Computed values

With DFT-LDA, we obtain for Si (Ia-3) (-0.5% biaxial strain in the (111) plane) a strain energy of 0.591 meV/atom and an avg. in-plane stress (+ = tension) of -1.013 GPa.
With PET-OMat-S (machine-learned potential), we obtain for NaGaO2 (sodium gallium oxide) (R-3m, No. 166) (biaxially strained by +3% in the (0001) plane) a strain energy of 18.20 meV/atom and an avg. in-plane stress (+ = tension) of 8.704 GPa.
Calculations on AlB2-type ZrB2 (+6.75% [11-20]/[1-100] shear strain) with MACE-MPA-0 (machine-learned potential) yield a strain energy of 34.76 meV/atom and a shear stress component of 15.74 GPa.
Calculations on rock-salt HfN (Fm-3m) (+5.4% shear strain between [110] and [001]) with LAK (remark: doubtful) yield a strain energy of 12.42 meV/atom.
With SCAN+rVV10, we obtain for alpha-As2Te3 (-1.5% [001] uniaxial strain) a strain energy of 0.837 meV/atom and a σ (uniaxial, tension positive) of -0.562 GPa.
With DFT (PBEsol), we obtain for GaIn4As3Sb2 (R3m, No. 160) (biaxially strained by +0.5% in the (11-20) plane) a strain energy of 0.388 meV/atom and an avg. in-plane stress (+ = tension) of 0.444 GPa.
With r2SCAN+D4, we obtain for Cs2SeI4 (I4/mmm, No. 139) (biaxially strained by +1.5% in the (001) plane) a strain energy of 0.940 meV/atom and an avg. in-plane stress (+ = tension) of 0.191 GPa.
With r2SCAN meta-GGA, we obtain for TlHF2 (R-3m, No. 166) (+0.5% [0001] uniaxial strain) a strain energy of 0.026 meV/atom and a σ (uniaxial, tension positive) of 0.072 GPa.
Calculations on chalcopyrite InAgSe2 (I-42d, No. 122) (biaxially strained by +1% in the (110) plane) with AM05 yield a strain energy of 1.273 meV/atom and an avg. in-plane stress (+ = tension) of 0.763 GPa.
Calculations on scheelite WCaO4 (-1.5% [001] uniaxial strain) with DFT (PBEsol) yield a strain energy of 1.013 meV/atom and a σ (uniaxial, tension positive) of -1.708 GPa.
With PET-MAD-S 1.6+D3(BJ) (machine-learned potential), we obtain for cubic ZrBaO3 (Pm-3m, No. 221) (+1% [001] uniaxial strain) a strain energy of 1.312 meV/atom and a σ (uniaxial, tension positive) of 2.802 GPa.
With PET-MAD-S 1.6 (machine-learned potential), we obtain for HgCdSTe (Pmm2, No. 25) (biaxially strained by -0.8% in the (001) plane) a strain energy of 0.515 meV/atom and an avg. in-plane stress (+ = tension) of -0.343 GPa.
With AM05, we obtain for Ga2AlP2Sb (Cm, No. 8) (under biaxial strain of +2% in the (100) plane, other dimensions fixed) a strain energy of 9.265 meV/atom and an avg. in-plane stress (+ = tension) of 3.143 GPa.
With r2SCAN+D3(BJ)-ATM, we obtain for Ga3In2P4Sb (R3m, No. 160) (under biaxial strain of +1.6% in the (0001) plane, other dimensions fixed) a strain energy of 6.382 meV/atom and an avg. in-plane stress (+ = tension) of 2.585 GPa.
With SevenNet-0 (machine-learned potential), we obtain for Cd2Sc3InO8 (cadmium scandium indium oxide) (R-3m, No. 166) (biaxially strained by -2.4% in the (0001) plane) a strain energy of 11.08 meV/atom and an avg. in-plane stress (+ = tension) of -5.492 GPa.
Calculations on In2Al3N5 (indium aluminum nitride) (R-3m, No. 166) (+2% [11-20] uniaxial strain, lateral dimensions fixed) with r2SCAN meta-GGA yield a strain energy of 5.259 meV/atom and a σ (uniaxial, tension positive) of 8.605 GPa.
Calculations on CsKPdGe2 (P-6m2) (+2% biaxial strain in the (10-10) plane, other dimensions held) with SOGGA yield a strain energy of 8.357 meV/atom and an avg. in-plane stress (+ = tension) of 1.618 GPa.
Calculations on NaBiHf2O6 (Imm2) (+1% uniaxial strain along [001]) with DFT (PBEsol) yield a strain energy of 0.721 meV/atom and a σ (uniaxial, tension positive) of 1.760 GPa.
With r2SCAN meta-GGA, we obtain for alpha-B (+2.25% [11-20] uniaxial strain, lateral dimensions fixed) a strain energy of 4.868 meV/atom and a σ (uniaxial, tension positive) of 9.170 GPa.
Calculations on K2HfCl2I4 (C2/m) (-2.4% uniaxial strain along [001]) with r2SCAN meta-GGA yield a strain energy of 1.575 meV/atom and a σ (uniaxial, tension positive) of -0.570 GPa.
With PBEsol+D3(BJ), we obtain for Ag2Ba2SeTeF2 (P4mm, No. 99) (biaxially strained by +3% in the (100) plane) a strain energy of 11.10 meV/atom and an avg. in-plane stress (+ = tension) of 2.792 GPa.
With r2SCAN meta-GGA, we obtain for BaSrPb4Te6 (barium strontium lead telluride) (C2/m, No. 12) (-3.6% [010] uniaxial strain, lateral dimensions fixed) a strain energy of 10.62 meV/atom and a σ (uniaxial, tension positive) of -2.633 GPa.
With DFT (PBEsol), we obtain for Ga2PAs (P3m1, No. 156) (biaxially strained by +1% in the (0001) plane) a strain energy of 2.014 meV/atom and an avg. in-plane stress (+ = tension) of 1.754 GPa.
With MACE-MPA-0+D3(BJ) (machine-learned potential), we obtain for hexagonal GaS (-2.25% [0001] uniaxial strain, lateral dimensions fixed) a strain energy of 1.288 meV/atom and a σ (uniaxial, tension positive) of -0.945 GPa.